Simulation summary

diamond cubic silicon, O_i-Se_Si, in the q = 0 charge state
functional: r²SCAN
remark: such values missed their lab check; one k-point can split like atoms by about 0.3 eV; the frozen core may make Si's shifts 10 to 20% too large
initial-state Si 2p binding-energy shift from the perfect crystal (one atom 4.5 Å from the defect's centre): 0.09 eV
initial-state Si 2p binding-energy shift from the perfect crystal (one atom 4.8 Å from the defect's centre): -0.08 eV
initial-state Si 2p binding-energy shift from the perfect crystal (mean over 2 atoms 5.0 Å from the defect's centre): 0.15 eV
initial-state Si 2p binding-energy shift from the perfect crystal (one atom 5.1 Å from the defect's centre): 0.06 eV

5-layer stack of WS2 in AbA BcB CaC AcA CbC stacking, stacking sequence read from the bottom up, capital letters denote anions
functional: rev-vdW-DF2
remark: not checked against measurements
spacing between the facing atomic planes of layers 1 and 2 (from the bottom): 3.051 Å
spacing between the facing atomic planes of layers 2 and 3 (from the bottom): 3.050 Å
spacing between the facing atomic planes of layers 3 and 4 (from the bottom): 3.055 Å
spacing between the facing atomic planes of layers 4 and 5 (from the bottom): 3.051 Å

fragmentation of RuS into ruthenium and sulfur atoms in the vapor phase
functional: r2SCAN-D4//ωB97X-D3(BJ)
remark: not checked against measurements; an atom's spin-orbit lowering may be too small
bond dissociation energy at 0 K: 4.37 eV

H at a subsurface interstitial site of Ir(111), 1.7 H nm⁻², minimum-energy site for 2.15 Å ≤ depth ≤ 4.3 Å
functional: rev-vdW-DF2
remark: this method missed its lab check on pure metals
absorption energy (H taken from gaseous ½ H2, negative if exothermic): 1.04 eV
energy relative to H on the surface: 1.53 eV

indium zinc oxide (amorphous, 1 In per 5 Zn), Zn atom (bonded to 4 O; to 5 O without the defect; 2.54 Å from the defect) at an O vacancy (charge +2; the missing O was bonded to 4 Zn; nearest metals Zn at 2.0 Å, Zn at 2.4 Å, Zn at 2.4 Å, Zn at 2.5 Å and Zn at 3.2 Å)
functional: HSE06 on r2SCAN geometries
remark: such values missed their lab check; a learned potential made the glass; includes a lasting rearrangement of the glass
quadrupole coupling C_Q of ⁶⁷Zn: -12.7 MHz

amorphous WO3 with 4.1 OH per nm² (a model of tungsten's native oxide), reaction O-H* + Ru(EtCp)2 → O-Ru(EtCp)* + EtCpH (Ru(EtCp)2 = bis(ethylcyclopentadienyl)ruthenium) at a full inhibitor layer of acetic acid (bound by AcOH + OH* → C2H3O2* + H2O; 3.4 per nm²), less one molecule per cell,, 1.46 nm² cell, gas at 10 Pa
functional: transition-state theory on r2SCAN+rVV10
remark: not checked against measurements; from a constrained structure, not a true saddle; its electronic state is in doubt; one patch of a glass that a learned potential made; the separated products may be too high; with estimated vibrations
log10 of the net rate per site in s⁻¹, ignoring competing reactions (150 °C): -7.2
log10 of the net rate per site in s⁻¹, ignoring competing reactions (250 °C): -5.8
log10 of the net rate per site in s⁻¹, ignoring competing reactions (350 °C): -5.0

Ta in place of Al at the 180° domain wall on (11-20) in wurtzite AlN, the armchair inversion boundary, charge +2, one defect per 107 Å² of wall, wall moving held flat
functional: r2SCAN on r2SCAN+rVV10 geometries
remark: not checked against measurements; uncorrected for its images' field, which can attract the wall
barrier for the wall to step through the defect (easier direction): 1.656 eV
barrier for the wall to step through the defect (harder direction): 1.656 eV
highest overall climb for the wall to pass the defect (easier direction): 2.074 eV
highest overall climb for the wall to pass the defect (harder direction): 2.074 eV

gas-phase bond fission of SiClBr3 yielding SiClBr2 + Br
functional: B2GP-PLYP-D3(BJ)//ωB97X-D3(BJ)
remark: not checked against measurements
bond dissociation energy at 0 K: 3.76 eV

elementary step Ta(NH2)Cl4* → Ta(HCl)(NH)Cl3* on the N termination of ε-TaN(10-11)
functional: optB88-vdW//rev-vdW-DF2
remark: this method puts whole depositions too far uphill; a bond is so stretched that an adsorbate may be little more than its pieces
reaction energy (each species adsorbed separately): 1.33 eV

clean W(110), reaction [C2H5O]* + Hf(NMe2)4 → NMe2* + [C2H5O]Hf(NMe2)3 (Hf(NMe2)4 = tetrakis(dimethylamido)hafnium) at a full inhibitor layer of ethanol (bound by EtOH → C2H5O* + ½ H2; 6.7 per nm²), less one molecule per cell,, cell footprint 1.48 nm², gas pressure set to 10 Pa
functional: transition-state theory on optB88-vdW//r2SCAN+rVV10
remark: not checked against measurements; from a constrained structure, not a true saddle; its electronic state is in doubt; the reference layer relaxed to a lower form; with estimated vibrations
log10 of the rate constant of the reaction from the adsorbed state in s⁻¹ (250 °C): -25.8

zinc-blende SiC (3C, F-43m) with 6.25% B substitution on the C sublattice (3.0×10²¹ dopants/cm³), neutral dopants in a periodic supercell, undoped r2SCAN lattice parameters, without SOC
functional: r²SCAN
remark: not checked against measurements
shift of the valence band edge on doping (aligned at the host's cores): 0.455 eV
spectral weight kept by the valence band edge: 75 %
share of the valence band edge on B: 17 %
shift of the conduction band edge on doping (aligned at the host's cores): 0.140 eV
spectral weight kept by the conduction band edge: 99 %
share of the conduction band edge on B: 2.0 %

InGaZnO4 (IGZO) [P2/m], point defect N_i, Ga and Zn ordered in rows, charge +1, spin 1, about Cs symmetry, nucleus: O with 1 Zn at 2.00 Å and 3 In at 2.14 to 2.17 Å, 2.84 Å from the atom with the most spin, mean of 2 alike
functional: DD-PBE0 on HSE06 geometries
remark: this charge is never the stable one
isotropic ¹⁷O hyperfine coupling a: -3.78 MHz
axial ¹⁷O hyperfine coupling b (A∥ = a + 2b): -2.00 MHz
quadrupole coupling eQVzz/h of ¹⁷O: 0.92 MHz
net spin on the atom (in its Voronoi cell): 0.026 electrons

reaction Mo(PF3)6(g) + 2/3 Si3H8(g) → MoSi2(s) + 6 PF3(g) + 8/3 H2(g)
functional: r2SCAN+rVV10//rev-vdW-DF2
remark: this method missed its lab check, putting depositions too far uphill
electronic reaction energy: 2.40 eV
reaction free energy with each gas at 1 bar (200 °C): -2.91 eV
reaction free energy with each gas at 1 bar (300 °C): -3.91 eV
reaction free energy with each gas at 1 bar (400 °C): -4.89 eV

gaseous ZrCl(NH2)3, name: triamidochlorozirconium
functional: ωB97M-V//ωB97X-D3(BJ)
N 2p share of the orbital emptied by vertical ionization: 89 %
Zr 4d share of the orbital emptied by vertical ionization: 6 %
root-mean-square radius of the orbital emptied by vertical ionization: 1.8 Å

Rh [Fm-3m], Ru on Rh's site
functional: r²SCAN
relaxation volume (216-site supercell): -0.3 Å³
distance from the defect atom to the nearest Rh atom: 2.67 Å
Bader charge of the Ru defect atom: 0.25 e

vitreous Al2SiO5, reaction Si-O + HF → Si-F + H-O of one molecule with one Si-O bond, scission of a representative 1.63 Å bond, with 4 O around the attacked silicon and 2 Si subtending 170° at the leaving oxygen
functional: r2SCAN on r2SCAN+rVV10 geometries
remark: not checked against measurements; a learned potential made the glass; other bonds change too; the search is unsure in glasses with a metal
energy of the molecule beside the bond before it reacts (relative to the free gas and the empty glass): -0.28 eV